DFT results

BaLa2ZrO6 in P2_1/c; DFT-PBEsol; formation energy: -3.25 eV/atom
Y4MgZnSe8 in F-43m, at 1 GPa; MACE-MPA-0+D3(BJ) (machine-learned potential); cell volume per atom: 26.6 A^3/atom
VTaC2 in P-6m2; DFT-PBEsol; formation energy: -0.45 eV/atom
YAu4In in F-43m; RPBE; cell volume per atom: 21.2 A^3/atom
SnC7 in R3; GFN1-xTB (tight binding) (remark: without LO-TO splitting); highest phonon wavenumber at q = 0 (without LO–TO splitting): 1140 cm-1
In2O3 in R-3, +1.8% shear strain between [0001] and [11-20]; DFT (r2SCAN); conduction-band effective mass: 0.21 m₀; vs experimental value: unstrained In2O3 (Ia-3): electron mass 0.3 m_e (crystalline)
Ga4BiAs2Sb in Pmm2; DFT (r2SCAN); minimum optical phonon frequency ω_min at the Γ point (imaginary modes negative): 45.18 cm-1
La4As3 in I-43d; PET-OMat-S (machine-learned potential); cell volume per atom: 28.0 A^3/atom
CdSnO2 in Pm; PET-OMat-S (machine-learned potential); cell volume per atom: 17.6 A^3/atom
BaSnCO in P3m1, at 3 GPa; DFT-PBE; cell volume per atom: 21.0 A^3/atom
TiRu2IrO8 in Pmmm, on the lattice of HfRu2IrO8; DFT-PBE; N(E) within ~0.4 eV of E_F: 0.580 states/eV per atom; spin polarisation of the electronic states near the Fermi level: -4.29 %; maximum local spin moment: 0.186 μB
ZrNbO4 in P4/mmm, +2.4% uniaxial strain along [001]; DFT-PBEsol; N(E) within ~0.2 eV of E_F: 0.761 states/eV per atom
Ca2BiNbO6 in I4/m; DFT (r2SCAN); formation energy: -2.62 eV/atom
In3GaTe3Se in Immm; PET-OMAD-S (machine-learned potential); formation energy: -0.29 eV/atom
HfSi5N8 in Pm; rev-vdW-DF2; calculated VBM–CBM gap: 2.80 eV
Fe2AgCo in Cmmm; DFT-PBE; net spin moment: 1.77 μB per atom
Pt6Ge2Si in P-62m, +1% uniaxial strain along [1-100]; SevenNet-0 (machine-learned potential); cell volume per atom: 15.7 A^3/atom
Mg6VO8 in I4/mmm; PBE+U; formation energy: -2.96 eV/atom
KAlHf2O6 in P4/mmm; DFT (r2SCAN); formation energy: -2.71 eV/atom
SrCaZr2O6 in P4/mmm; mBJ; calculated VBM–CBM gap: 4.32 eV
HfNbO4 in R-3m, -2% biaxial strain in the (0001) plane; DFT-PBEsol; lattice constant a: 3.444 Å; lattice constant c: 17.85 Å; density: 9.116 g/cm³; mean nearest-neighbour distance: 2.132 Å; shortest O–X distance (X in the first shell): 2.127 Å; d_max from O to its first coordination shell: 2.220 Å
Mn2FePtZn4 in Pmmm; PET-OMat-S (machine-learned potential); minimum optical phonon frequency ω_min at the Γ point (imaginary modes negative): 72.45 cm-1
SnGeSi4 in Cm; DFT (r2SCAN); lattice constant a: 11.13 Å; cell length b: 3.983 Å; lattice constant c: 13.26 Å; density: 3.433 g/cm³; mean nearest-neighbour distance: 2.396 Å; conventional unit cell angle β: 91.60 degrees
ScAlN2 in R3m, +1.5% biaxial strain in the (10-10) plane; PW91; calculated lowest direct bandgap: 3.189 eV
GaSe, 2D sheet, -0.8% uniaxial strain along a shortest lattice vector; HSEsol; calculated VBM–CBM gap: 3.06 eV
EuPbS2 in R-3m; r2SCAN+rVV10; maximum local spin moment: 6.515 μB
As2STe2, 2D sheet; PBE+D3 (remark: doubtful); valence band maximum below the vacuum level: 5.92 eV
In2TeSe in P4/mmm; DFT (LDA); formation energy: -0.15 eV/atom
WAs2 in I4/mmm; PBE+D3(BJ); formation energy: 0.19 eV/atom
Zr2N2O in I4/mmm; DFT-PBEsol; formation energy: -2.23 eV/atom
NaAgB2H8 in P3m1; DFT-PBEsol; formation energy: -0.10 eV/atom
LuGaAl2O6 in R3; TPSS; conduction-band effective mass: 0.35 m₀